Computed values

r²SCAN+rVV10 run on o-HfO2 (Pca2₁, polar) with 3.12% of O sites vacant and uncompensated, (111) film at -2% biaxial strain, Hf32O62 cell, uniform polarization reversal through the tetragonal structure (remark: not checked against measurements) finished: switching barrier = 69.4 meV per formula unit, energy of the reversed state relative to the start, with the dopants left in place = -1.3 meV per formula unit, spontaneous polarization (half the charge switched along c) = 59.6 μC/cm², spontaneous polarization (normal to the film) = 35.6 μC/cm²